Calculated properties

Calculations on pentakis(dimethylamido)tantalum adsorbed on amorphous HfO2 with 6.7 OH per nm² (1.19 nm² cell, gas at 10 Pa) with transition-state theory on ωB97M-V//r2SCAN+rVV10 (remark: not checked against measurements; a lower, reacted state exists; one patch of a glass that a learned potential made) yield a log10 of the equilibrium site occupancy (fraction of sites) by the intact molecule at 250 °C, neglecting reactions of -3.8. Calculations on isopropoxodimethylaluminium adsorbed on a full inhibitor layer of (dimethylamino)trimethylsilane (bound by SiMe3(NMe2) + H* → SiC3H9* + C2H7N; 2.7 per nm²) on a-Al2O3 (7.2 OH/nm²) (1.11 nm² slab cell, gas phase at 10 Pa) with transition-state theory on HSE06-D3(BJ)//r2SCAN+rVV10 (remark: not checked against measurements; one patch of a glass that a learned potential made; the slab has a lower form; with estimated vibrations) yield a log10 of the equilibrium site occupancy (fraction of sites) by the intact molecule at 250 °C, neglecting reactions of -7.0. Calculations on SiH3(NSi2H6) adsorbed on a-SiO2 (4.1 OH/nm²) (1.45 nm² slab cell, gas phase at 10 Pa) with transition-state theory on r2SCAN+rVV10 (remark: not checked against measurements; one patch of a glass that a learned potential made; the slab has a lower form) yield a log10 of the equilibrium site occupancy (fraction of sites) by the intact molecule at 250 °C, neglecting reactions of -7.5. With transition-state theory on rev-vdW-DF2//r2SCAN+rVV10, we obtain for bis(ethylcyclopentadienyl)ruthenium adsorbed on a full inhibitor layer of 1,2,4-triazole (bound by triazole → C2H3N3*; 3.8 per nm²), less one molecule per cell, on bare (0001) face of ruthenium (1.57 nm² slab cell, gas phase at 10 Pa) (remark: not checked against measurements; with estimated vibrations) a log10 of the equilibrium site occupancy (fraction of sites) by the intact molecule at 250 °C, neglecting reactions of -6.7. Calculations on HfI4 adsorbed on a full inhibitor layer of acetic acid (bound by AcOH + NH2* → C2H3O2* + NH3; 4.3 per nm²) on amorphous Si3N4 with 4.3 NH2 and 4.3 NH per nm² (1.16 nm² cell, gas at 10 Pa) with transition-state theory on r2SCAN+rVV10 (remark: not checked against measurements; one patch of a glass that a learned potential made; the slab has a lower form; with estimated vibrations) yield a log10 of the equilibrium site occupancy (fraction of sites) by the intact molecule at 250 °C, neglecting reactions of -1.4. With transition-state theory on rev-vdW-DF2//r2SCAN+rVV10, we obtain for MoCl5 adsorbed on a full inhibitor layer of 1,3-dimethylimidazol-2-ylidene (bound by IMe → C5H7N2* + ½ H2; 3.4 per nm²) on TiN(100) (clean surface) (1.78 nm² slab cell, gas phase at 10 Pa) (remark: not checked against measurements; with estimated vibrations) a log10 of the equilibrium site occupancy (fraction of sites) by the intact molecule at 400 °C, neglecting reactions of 0.0. Calculations on ZrCl4 adsorbed on a full inhibitor layer of aniline (bound by aniline → C6H6N* + ½ H2; 2.0 per nm²) on bare (110) face of tungsten (1.48 nm² slab cell, gas phase at 10 Pa) with transition-state theory on r2SCAN+rVV10 (remark: not checked against measurements; the reference layer relaxed to a lower form; with estimated vibrations) yield a log10 of the equilibrium site occupancy (fraction of sites) by the intact molecule at 250 °C, neglecting reactions of 0.0. With transition-state theory on r2SCAN+rVV10, we obtain for Mo(CO)6 adsorbed on a full inhibitor layer of ethanethiol (bound by EtSH → C2H5S* + ½ H2; 5.9 per nm²) on bare (110) face of molybdenum (1.54 nm² slab cell, gas phase at 10 Pa) (remark: not checked against measurements; with estimated vibrations) a log10 of the equilibrium site occupancy (fraction of sites) by the intact molecule at 250 °C, neglecting reactions of -8.9.